Computed values

| Formula | Symmetry | Functional | Formation energy per atom [eV per atom] |
|---|---|---|---|
| tetragonal Ga4V2Zr | I4/mmm | PBEsol | -0.5 |